compound, space group, theory, result
CaPt2AlSi, "I-4m2, tetragonal", r²SCAN, principal EFG component V_zz at the Pt site 11.3 ×10²¹ V/m²; electric field gradient asymmetry η at the platinum nucleus 0.91
LaRhIrAs2, "P4/nmm, tetragonal", r²SCAN, principal EFG component V_zz at the Ir site -4.81 ×10²¹ V/m²; electric field gradient asymmetry η at the iridium nucleus 0.00; Ir quadrupolar coupling constant C_Q (absolute value) 94.8 MHz; frequency of the uppermost Ir NQR line 47.4 MHz
VIrGa, "Cmcm, orthorhombic", r²SCAN, principal EFG component V_zz at the Ir site -5.06 ×10²¹ V/m²; electric field gradient asymmetry η at the iridium nucleus 0.49
Y7BiP5, Cmcm, r2SCAN+rVV10, principal EFG component V_zz at the Bi site -27.7 ×10²¹ V/m²; electric field gradient asymmetry η at the bismuth nucleus 0.53; Bi quadrupolar coupling constant C_Q (absolute value) 283 MHz; frequency of the uppermost Bi NQR line 46.1 MHz
Mg2CoIrGe2, "Ibam, orthorhombic", r²SCAN, principal EFG component V_zz at the Ir site 12.6 ×10²¹ V/m²; electric field gradient asymmetry η at the iridium nucleus 0.15; Ir quadrupolar coupling constant C_Q (absolute value) 249 MHz; frequency of the uppermost Ir NQR line 125 MHz
LaIrGa, "P63/mmc, hexagonal", r²SCAN, principal EFG component V_zz at the Ir site 31.7 ×10²¹ V/m²; electric field gradient asymmetry η at the iridium nucleus 0.00
Hf2MoIr, "P4/mmm, tetragonal", r²SCAN, principal EFG component V_zz at the Ir site 29.6 ×10²¹ V/m²; electric field gradient asymmetry η at the iridium nucleus 0.00; Ir quadrupolar coupling constant C_Q (absolute value) 584 MHz; frequency of the uppermost Ir NQR line 292 MHz
NiCu4Au, "C2/m, monoclinic", r²SCAN, principal EFG component V_zz at the Au site -9.84 ×10²¹ V/m²; electric field gradient asymmetry η at the gold nucleus 0.58
Rh4AuZn5, "P4/mmm, tetragonal", r²SCAN, principal EFG component V_zz at the Au site -14.5 ×10²¹ V/m²; electric field gradient asymmetry η at the gold nucleus 0.00; Au quadrupolar coupling constant C_Q (absolute value) 192 MHz; frequency of the uppermost Au NQR line 96.2 MHz
Pd7Au2, "P-31m, trigonal", r²SCAN, principal EFG component V_zz at the Au site 1.38 ×10²¹ V/m²; electric field gradient asymmetry η at the gold nucleus 0.00; Au quadrupolar coupling constant C_Q (absolute value) 18.3 MHz; frequency of the uppermost Au NQR line 9.15 MHz
SrAuSi2, "P21/m, monoclinic", r²SCAN, principal EFG component V_zz at the Au site 15.9 ×10²¹ V/m²; electric field gradient asymmetry η at the gold nucleus 0.71
GdOs2Al2B, "P4/mmm, tetragonal", r²SCAN, principal EFG component V_zz at the Os site -21.1 ×10²¹ V/m²; electric field gradient asymmetry η at the osmium nucleus 0.94
ScPdPt, "P63/mmc, hexagonal", r²SCAN, principal EFG component V_zz at the Pt site -22.9 ×10²¹ V/m²; electric field gradient asymmetry η at the platinum nucleus 0.00
MgHg3Br8, R-3m, r2SCAN+rVV10, principal EFG component V_zz at the Hg site 3.15 ×10²¹ V/m²; electric field gradient asymmetry η at the mercury nucleus 0.12
HgCoCl4, "P-42c, tetragonal", r2SCAN+U+rVV10, principal EFG component V_zz at the Hg site -2.85 ×10²¹ V/m²; electric field gradient asymmetry η at the mercury nucleus 0.00; Hg quadrupolar coupling constant C_Q (absolute value) 26.7 MHz; frequency of the uppermost Hg NQR line 13.3 MHz
TaW2Se4S2, R3m, r2SCAN+rVV10, principal EFG component V_zz at the Ta site -15.1 ×10²¹ V/m²; electric field gradient asymmetry η at the tantalum nucleus 0.00; Ta quadrupolar coupling constant C_Q (absolute value) 1155 MHz; frequency of the uppermost Ta NQR line 248 MHz